First-principles data

crystal & space group & case & theory & remark & average electron effective mass [m₀] \\
\hline
H$_2$SO$_3$ & P1 & on the lattice of H2SeO3 & r2SCAN+D3(BJ) & - & 1.44 \\
Al4TeSe2S & P3m1 & +0.8% uniaxial strain along [1-100] & PBE+D3(BJ) & - & 0.46 \\
K$_2$Te$_3$ & Pnma & +1.2% shear strain between [010] and [001] & BLYP & - & 0.24 \\
InGaO$_3$ & R-3 & +0.5% biaxial strain in the (0001) plane & DFT (PBEsol) & - & 0.18 \\
CsCl-type CsH & - & - & DFT (PBE) & - & 0.38 \\
half-Heusler LiCdP & F-43m & - & r2SCAN+rVV10 & - & 0.11 \\
Mg$_3$Cd$_3$S$_4$Se$_2$ & Cm & +1.12% shear strain between [010] and [001] & DFT (PBEsol) & doubtful & 0.26 \\
ordered Hf$_{0.5}$Ti$_{0.5}$SiO$_4$ & Pmmm & -1.5% biaxial strain in the (010) plane & DFT (PBEsol) & - & 0.76 \\
ordered Mg$_{0.4}$Zn$_{0.6}$Se$_{0.4}$Te$_{0.6}$ & R3m & - & DFT (PBEsol) & - & 0.12 \\
otavite (CdCO$_3$) & R-3c & - & DFT-LDA & - & 0.60 \\
orthorhombic SiS$_2$ & Ibam & at 2 GPa & r2SCAN meta-GGA & - & 0.68 \\
YAl3In2N6 & P3m1 & - & DFT (PBEsol) & - & 0.43 \\
Mg$_2$TiGeO$_6$ & R3 & on the lattice of Mg2SnGeO6 & RPBE & doubtful & 2.25 \\
Cd$_4$PTe$_2$Br & Pmm2 & - & PW91 & doubtful: the gap is so narrow that the bands may be inverted & 0.07 \\
SnSi$_6$C$_7$ & R3m & - & DFT (PBE) & - & 0.45 \\
NdOCl & Cmme & - & DFT (PBEsol) & doubtful: the gap is so narrow that the bands may be inverted & 5.34 \\